Calculated properties

VW2Ge3Si3 (I4mm), (110) face, 9.1 Å film by r2SCAN+SOC (remark: doubtful: it includes the strain energy of another functional's geometry) → specific surface energy 2.0 J/m²
YHfIr2 (P4/mmm), (110) face, 6.8 Å film by r2SCAN meta-GGA → work function Φ 4.0 eV
Hf3Ti5C2N4 (P1) by DFT (PBEsol) → E_f -1.4 eV per atom
CrIr2 (P-62m) by DFT (PBEsol) → average volume per atom 13 A^3/atom
TaAs (tantalum monoarsenide) (P63/mmc), (10-10) face, 17.3 Å film by r2SCAN meta-GGA → density of states within about 0.2 eV of the Fermi energy 0.543 states/eV per atom
TiRe3Pd10Cu2 (Pmmm) by DFT (PBEsol) → net spin moment 0.3 μB per atom
CaFeCoC2 (I-4m2), (100) face, 5.1 Å film by r2SCAN+rVV10 → density of states within about 0.2 eV of the Fermi energy 0.455 states/eV per atom
SrGaN (P4/nmm), (110) face, 10.7 Å film by PET-OMAD-S (machine-learned potential) → specific surface energy 0.5 J/m²
WMo6 (I4/mmm), (101) face, 9.3 Å film by PET-MAD-S 1.6 (machine-learned potential) → specific surface energy 3.5 J/m²
K3NbO2Se2 (Fmm2) by HSE06 hybrid DFT → bulk modulus K 15 GPa
Ca2AuBi (Fm-3m), (110) surface, 5.3 Å film by HSE12 → calculated VBM–CBM gap 0.6 eV
ZrPdSn (P63/mmc) by r2SCAN meta-GGA → a 4.665 Å, cell parameter along the c axis 6.143 Å